First-principles data

r2SCAN+rVV10 run on 5-layer stack of H-MoTe2 in AbA BcB AbA CaC AbA stacking, stacking listed bottom to top, anions in uppercase finished: lattice constant (fixed at the lone layer's) = 3.536 Å
r2SCAN+rVV10 run on parallel bilayer of boron phosphide sliding from Ab Bc to Ab Ca stacking, stacking listed bottom to top, anions in uppercase finished: lattice constant (fixed at the lone layer's) = 3.199 Å
rev-vdW-DF2 run on MoSSe bilayer sliding from AbA BcB to AbA CaC stacking, lower layer S-Mo-Se and upper layer Se-Mo-S from the bottom, P = 2 GPa along the layer normal, ABC notation starting at the bottom, uppercase for anion sites (remark: not checked against measurements) finished: lattice constant (fixed at the lone layer's) = 3.228 Å, change in the electrostatic potential step (vacuum above minus below) = 124.6 mV, switchable 2D polarization (half the magnitude of the change in the vertical dipole per area) = 0.552 pC/m, 2D elastic constant C11 of one layer = 126.2 N/m, 2D elastic constant C12 of one layer = 28.2 N/m
optB86b-vdW run on bilayer of GaSe-type Ga2SSe (Se-Ga-Ga-S from the bottom) on GaS sliding from AbbA BaaB to AbbA CbbC stacking, site letters run upward, cations lowercase and anions uppercase, layers constrained to equal in-plane lattice constants (remark: not checked against measurements) finished: lattice constant = 3.636 Å, change in the electrostatic potential step (vacuum above minus below) = 2.3 mV, switchable 2D polarization (half the magnitude of the change in the vertical dipole per area) = 0.010 pC/m
r2SCAN+rVV10 run on CuInP2S6-type AgBiP2S6 monolayer, dipole-up state, relaxation started from a polar geometry (remark: it has no polar well) finished: lattice constant = 6.368 Å
DFT-LDA run on bilayer of PtSSe (S-Pt-Se from the bottom) on PtSSe (Se-Pt-S from the bottom) sliding from AcB CaB to AcB AbC stacking, stacking listed bottom to top, anions in uppercase (remark: not checked against measurements) finished: lattice constant (fixed at the lone layer's) = 3.596 Å, change in the electrostatic potential step (vacuum above minus below) = 256.6 mV, switchable 2D polarization (half the magnitude of the change in the vertical dipole per area) = 1.136 pC/m, sliding barrier = 33.68 meV per unit cell, sliding barrier per area = 3.007 meV/Å², peak interlayer shear stress = 736 MPa
optB86b-vdW run on WSSe bilayer sliding from AbA BcB to AbA CaC stacking, lower layer S-W-Se and upper layer Se-W-S from the bottom, +2% equibiaxial strain, bottom-up stacking notation, uppercase anions (remark: not checked against measurements) finished: lattice constant (fixed at the lone layer's with this strain) = 3.296 Å, change in the electrostatic potential step (vacuum above minus below) = 90.3 mV, switchable 2D polarization (half the magnitude of the change in the vertical dipole per area) = 0.400 pC/m, 2D elastic constant C11 of one layer = 118.7 N/m, 2D elastic constant C12 of one layer = 23.5 N/m
DFT-LDA run on 6-layer stack of BN in Ab Bc Ab Ca Ab Bc stacking, stacking listed bottom to top, anions in uppercase (remark: not checked against measurements) finished: lattice constant (fixed at the lone layer's) = 2.489 Å, electrostatic potential step (vacuum above minus below) = 151.3 mV, out-of-plane 2D polarization (positive upward) = 1.34 pC/m